An O atom (bonded to 2 In and 1 Zn; 3.88 Å from the defect) at interstitial H (charge -1; as a hydroxyl; nearest metals In at 2.6 Å, In at 2.6 Å, Ga at 2.7 Å, Ga at 2.8 Å and In at 2.8 Å) in low-density a-InGaZnO$_{4}$ model with ρ = 5.24 g·cm⁻³ was studied in HSE06 on r2SCAN geometries (remark: such values missed their lab check; a learned potential made the glass; metals trap two of the electrons, and in HSE06 such forms are almost never as stable as charge +1), where its quadrupole coupling C_Q of ¹⁷O equals 4.46 MHz.
Within HSE06 on r2SCAN geometries, an O atom (neighbours Zn at 2.00 Å (which has 3 O), In at 2.06 Å (5 O), In at 2.11 Å (5 O); 2.92 Å from the defect) at an O vacancy (charge 0; the missing O was bonded to 3 In and 1 Zn; nearest metals Zn at 1.8 Å, In at 1.9 Å, In at 2.1 Å, In at 2.2 Å and In at 3.6 Å) in amorphous In-Ga-Zn oxide (In:Ga:Zn = 2:1:1) (remark: such values missed their lab check; a learned potential made the glass; includes a lasting rearrangement of the glass) is found to have a quadrupole coupling C_Q of ¹⁷O of 3.62 MHz and a field-gradient asymmetry η of 0.41.